Calculated properties

## (2×1) Si0.5Ge0.5(100) with one chlorine atom chemisorbed on each atom of the surface dimers, etch step (*Ge)(*Si)(*SiCl)GeCl + Cl2(g) → (*Si)(*SiCl)GeCl2 + *GeCl (Cl2 breaking the Ge-Ge back bond), at the Ge that starts bonded to Cl at 2.16, Si at 2.40, Si at 2.47 and Ge at 2.44 Å, whose 2.44 Å bond breaks, 1.22 nm² cell
RPBE//r2SCAN+rVV10 results
remark: not checked against measurements; one random arrangement of the alloy
ΔE_ads prior to reaction (< 0 when bound): 0.11 eV
product energy relative to the separated reactants: 0.06 eV

## a-SiO2 (4.1 OH/nm²), reaction O-H* + SiHCl3 → O-SiCl3* + H2, 1.45 nm² cell, gas at 10 Pa
transition-state theory on optB88-vdW//r2SCAN+rVV10 results
remark: r2SCAN+rVV10 missed its lab check on sticking probabilities; one patch of a glass that a learned potential made; the slab has a lower form; with estimated vibrations
log10(net TOF / s⁻¹) at 150 °C, without competing reactions: -8.8
log10(net TOF / s⁻¹) at 250 °C, without competing reactions: -7.5
log10(net TOF / s⁻¹) at 350 °C, without competing reactions: -6.5
log10(net TOF / s⁻¹) at 450 °C, without competing reactions: -5.8

## hydroxyl-covered β-Ga2O3(010) (5.8 bridging and 5.8 terminal OH/nm²) after OH-to-Cl ligand exchange at 11.6 sites/nm², 1.37 nm² cell
r2SCAN+rVV10 results
remark: a rebuilt layer, which a real surface needn't reach
number of back bonds broken in the simulation cell: 6

## 4H-SiC [P63mc], Pt on Si's site, on the hexagonal site of Si, net spin 2 μB at charge 0 and 3 μB at charge -1
DFT-r2SCAN results
remark: the spin is unsure; such energies were too low in their lab check
vertical transition energy for radiative electron capture, initial charge state 0: 0.94 eV
E_abs for electron photoemission to the conduction band from q = -1 (vertical): 1.48 eV
vertical emission energy for radiative capture of a hole by the defect in charge state -1: 1.13 eV
vertical excitation energy from the VBM to the defect level, initial charge state 0: 1.67 eV

## bare W(110), tetrakis(dimethylamido)hafnium adsorbed on a full inhibitor layer of benzenethiol (bound by PhSH → C6H5* + S* + ½ H2; 2.0 per nm²), 1.48 nm² cell
r2SCAN+rVV10 results
remark: not checked against measurements
molecular E_ads, negative for exothermic adsorption: -1.01 eV

## the reaction NiI* → Ni* + I* on Ni/Si-terminated NiSi(111)
harmonic transition-state theory on rev-vdW-DF2 results
remark: this method missed its lab check on barriers
log10 of the forward rate coefficient in s⁻¹ at 200 °C: 7.8
log10 of the forward rate coefficient in s⁻¹ at 300 °C: 8.5
log10 of the forward rate coefficient in s⁻¹ at 400 °C: 9.1
log10(k_rev/s⁻¹) at 300 °C, per site at unit coverages: 9.6

## gaseous SnMe2(tBu), name: (tert-butyl)dimethyltin
binary-encounter-Bethe (BEB) theory on Hartree-Fock orbitals with an ωB97M-V threshold results
remark: not checked against measurements
maximum total electron ionization cross section σ_max: 21.0 Å²
electron energy at the peak of the ionisation cross section: 68 eV

## the reaction Co(CH2CHCH2)* + H* → Co* + CH3CHCH2* on Co(0001)
rev-vdW-DF2 results
remark: this method puts whole depositions too far uphill
ΔE_rxn (species adsorbed separately): 0.14 eV

## α-aluminium oxide [R-3c], C substitutional on O (C_O), charge -2, no free-carrier scattering, 1e20 defects/cm³, averaged over directions
HSE06 (partly with r2SCAN force constants) + T-matrix and Boltzmann transport results
remark: the same calculation in r2SCAN missed its lab check on dopants that give free carriers; the defect's scattering is probably a little low; the change in the bonds probably reaches beyond the atoms calculated
decrease in the lattice contribution to the thermal conductivity at 300 K: 14 %
defect-induced thermal resistivity at 300 K: 4.2 m K/kW

## p(2×2) asymmetric-dimer reconstruction of clean Ge(100), C atom (in C2H5; bonded to 2 H and C, and to Ge of the surface) of reacted ZnEt2 (split into C2H5Zn (on Ge) and C2H5 (on Ge)), coverage 0.78 per nm²
r2SCAN ΔSCF on r2SCAN+rVV10 geometries results
remark: its lab check passed, but had no case like this; other products may be lower
carbon 1s ionisation energy referred to the adsorbate-free surface's vacuum level after calibration against a single measured line: 288.89 eV

## clean Si-Co-Si trilayer-terminated CoSi2(111), Ti atom (bonded to 4 Cl, and to Co and 2 Si of the surface) of intact adsorbed TiCl4, coverage 0.91 per nm²
r2SCAN on r2SCAN+rVV10 geometries results
remark: at best metastable, as a reacted form is lower
ground-state partial charge on Ti from Bader analysis: 1.78 e
Bader charge on Ti in the core-hole state, including the charge of the hole: 1.40 e
adsorbate's uptake of Bader electrons in response to core ionisation (overstates the charge transfer): 1.22

## clean Ir(111) surface, Cl atom (bonded to 3 Ir of the surface) of the adsorbed product of the step BCl3 → BCl2* + Cl*, coverage 0.98 per nm²
r2SCAN ΔSCF on r2SCAN+rVV10 geometries results
remark: its lab check passed, but had no case like this; the product may have lower forms
Cl 2p3/2 XPS peak position on a Fermi-referenced binding-energy scale calibrated with one measured line: 198.74 eV

## Os2Al3 [I4/mmm], Al vacancy (V_Al), site of multiplicity 2 and symmetry 4/mmm
r2SCAN + dilute-defect thermodynamics with r2SCAN vibrations results
remark: this method missed its lab check on diffusion in compounds; uses lower magnetic states in which it wasn't relaxed
lg cd at thermal equilibrium, 400 °C, stoichiometric material, cd per lattice site: -28.9
log10 of the equilibrium defect concentration per lattice site at 400 °C with 0.2 at.% excess Al: -32.2
log10 of the equilibrium defect concentration per lattice site at 400 °C with 0.2 at.% excess Os: -25.7

## gas-phase reaction e + MoS2 → MoS + S⁺ + 2e
r2SCAN-D4//ωB97X-D3(BJ) results
remark: not checked against measurements
0 K thermochemical threshold energy: 15.13 eV

## gas-phase reaction [Nb(NH2)5]2 → 2 Nb(NH2)5
ωB97M(2)//PBE0-D3(BJ) results
remark: not checked against measurements
dissociation enthalpy (T = 298 K): 132.1 kJ mol⁻¹

## hydroxylated wurtzite ZnO(0001), with 5.6 bridging OH per nm², gain peak (mostly the O-H stretch of OH bonded to three Zn) in the infrared difference spectrum (after less before, reacting groups only, field normal to the surface, 20 cm-1 line width) of the step O-H* + SiMe3(NMe2) → O-SiMe3* + HNMe2, 1.1 nm² cell
r2SCAN+rVV10 results
remark: such values missed their lab check in r2SCAN+rVV10; the slab has an unscreened polarization field; the product may have lower forms
band position (harmonic approximation): 3810 1/cm

## the Σ11 (113)[1-10] symmetric tilt grain boundary in fcc Cu, pulled along its normal at 0 K with the lateral lattice held, 22-site bicrystal 2.5 Å across at its narrowest with boundaries 12 Å apart
DFT-PBEsol results
remark: not checked against measurements; too small to tell from the scatter between runs
change in the ideal tensile strength from the perfect crystal's (that being pulled the same way in its smallest cell): -1.3 %

## the gas-phase dissociation TaF4Cl → TaF4 + Cl
ωB97M-V//ωB97X-D3(BJ) results
remark: not checked against measurements
bond dissociation energy at 0 K: 4.24 eV

## elementary step MoOF4* + * → MoOF3* + F* on Mo(110)
RPBE//rev-vdW-DF2 results
remark: this method puts whole depositions too far uphill
ΔE_rxn (species adsorbed separately): -0.79 eV

## reaction Rh(cod)Cp(g) + 1/9 (CH3)3CNH2(g) → Rh(s) + 5/6 cod(g) + 7/6 CpH(g) + 5/18 CH3CCH(g) + 1/9 HCN(g), cod: 1,5-cyclooctadiene
optB88-vdW//rev-vdW-DF2 results
remark: this method missed its lab check, putting depositions too far uphill
ΔE_rxn (electronic): 1.19 eV
reaction Gibbs energy at 200 °C with all gaseous species at partial pressures of 1 bar: -0.07 eV
reaction Gibbs energy at 300 °C with all gaseous species at partial pressures of 1 bar: -0.32 eV
reaction Gibbs energy at 400 °C with all gaseous species at partial pressures of 1 bar: -0.56 eV

## a-TiO2 (4.1 OH/nm²), reaction O-H* + Ru(EtCp)(dmpd) → O-Ru(EtCp)* + Hdmpd (Ru(EtCp)(dmpd) = (2,4-dimethylpentadienyl)(ethylcyclopentadienyl)ruthenium), 1.46 nm² cell, gas at 10 Pa
transition-state theory on HSE06-D3(BJ)//r2SCAN+rVV10 results
remark: r2SCAN+rVV10 missed its lab check on sticking probabilities; a lower path may exist; one patch of a glass that a learned potential made; the product can fall back, so it assumes a further step that takes 1 s
log10(net TOF / s⁻¹) at 150 °C, without competing reactions: -5.5
log10(net TOF / s⁻¹) at 250 °C, without competing reactions: -1.2
log10(net TOF / s⁻¹) at 350 °C, without competing reactions: 0.9
log10(net TOF / s⁻¹) at 450 °C, without competing reactions: 1.3

## gaseous TeH(SiH3)⁺, doublet, cation of: hydrido(silyl)tellurium
ωB97X-D3(BJ) results
center–ligand internuclear distance R(Te–H): 1.655 angstrom
distance between Te and Si: 2.570 angstrom
hydrogen–tellurium–silicon angle: 92 °

## amorphous indium gallium zinc oxide with an atomic ratio of In:Ga:Zn = 3:2:1, O atom (bonded to 3 In; 3.10 Å from the defect) at an O vacancy holding two H (charge 0; as two H on metals; the missing O was bonded to 2 In, 1 Ga and 1 Zn; nearest metals Zn at 1.9 Å, Ga at 2.1 Å, In at 2.5 Å, In at 3.1 Å and In at 3.6 Å)
HSE06 on r2SCAN geometries results
remark: such values missed their lab check; a learned potential made the glass
¹⁷O C_Q: 5.31 MHz

## Pca2_1 Hf0.5Zr0.5O2:(Y,Gd) with 6.25% Y and 6.25% Gd on the cation sublattice and 3.12% charge-compensating V_O on the O sublattice, stress-free, one quasi-random Hf14Zr14Y2Gd2O62 cell, single domain, axis 1 the long one and 3 along the polarization as counted from fluorite
DFT-r2SCAN results
remark: not checked against measurements
elastic constant C44: 74 GPa
elastic constant C55: 60 GPa
elastic constant C66: 97 GPa

## bare Ru(0001), reaction [C5H7O2]* + Ru(cymene)(chd) → [C5H7O2]Ru(cymene)* + chd (Ru(cymene)(chd) = (1,3-cyclohexadiene)(p-cymene)ruthenium) at a full inhibitor layer of acetylacetone (enol) (bound by Hacac → C5H7O2* + ½ H2; 2.5 per nm²), 1.57 nm² cell
r2SCAN+rVV10 results
remark: not checked against measurements; from a constrained structure, not a true saddle; the products lie above the transition state
apparent activation energy relative to the separated reactants: 1.62 eV

## oxygen vacancy near the a-HfO2/a-InGaZn4O7 interface, 1.0 Å into the amorphous HfO2 from interface 1, total charge +1, reaction: H in the O vacancy → the vacancy + H on a nearby anion
HSE06 + transition-state theory with a kT/h prefactor results
remark: one path at one site in one model; not checked against measurements
base-10 logarithm of the zero-point-corrected forward rate in s⁻¹ at 125 °C: -2.4
base-10 logarithm of the zero-point-corrected forward rate in s⁻¹ at 400 °C: 4.1

## polar orthorhombic (Pca21) ZrO2 with Al on 12.5% of the cation sites and compensating vacancies on 3.12% of the O sites, stress-free, one quasi-random Zr28Al4O62 cell, uniform polarization reversal with oxygen crossing the cation planes, through Pbcm
r2SCAN+rVV10 results
remark: the polar phase is strongly distorted
anion switching displacement relative to the cations (mean): 0.858 angstrom
average dynamical charge per anion along the switching path: -2.01 e

## the gas-phase ion-pair formation e⁻ + SiMe2(SiMe3) → SiMe(SiMe3)⁺ + CH3⁻ + e⁻
r2SCAN-D4//ωB97X-D3(BJ) results
remark: not checked against measurements
0 K thermochemical threshold energy: 9.92 eV

## bare TiN(100), reaction SiH2I2 → SiH2I* + I* at a full inhibitor layer of aniline (bound by aniline → C6H6N* + ½ H2; 4.5 per nm²), less one molecule per cell,, 1.78 nm² cell, gas at 10 Pa
transition-state theory on optB88-vdW//r2SCAN+rVV10 results
remark: not checked against measurements; an unconfirmed saddle; with estimated vibrations
Arrhenius activation energy at 400 °C, relative to the adsorbed state: 0.47 eV
log10(k/s⁻¹) from the adsorbed state at 400 °C: 9.8
common logarithm of the rate coefficient for the reverse process (per second) at 400 °C: 10.3
lg(rf / s⁻¹) per site, reverse reaction excluded, T = 400 °C: 3.0

## bare MgO(100), intact adsorbed BCl3, coverage 0.71 per nm²
r2SCAN on r2SCAN+rVV10 geometries results
remark: a bond of the surface opens
adsorbate-induced vacuum level shift relative to the adsorbate-free surface: 0.95 eV

## a bilayer of α-In2Se3 (fourfold side down) in AbBcA BcCaB stacking, sites lettered from the bottom, anions in capitals
r2SCAN+rVV10 results
remark: not checked against measurements; rough, as the gap is nearly or fully closed; a layer's own planes slip at some shifts, so it may keep its form only by symmetry
Δφ (electrostatic potential in vacuum, above minus below): -2498.6 mV
bottom-to-top interlayer electron transfer Δn: -4.61 ×10¹² cm⁻²

## Si dangling bond with two C back-bonds and one N back-bond near the nitridated SiO2/4H-SiC(11-20) interface, 0.6 Å into the 4H-SiC from interface 1, total charge 0, reaction: Si• + HF → Si-F + H
DFT-r2SCAN results
remark: one path at one site in one model; the products have a lower arrangement; not checked against measurements
reverse barrier: 1.12 eV
ΔE_rxn: -0.39 eV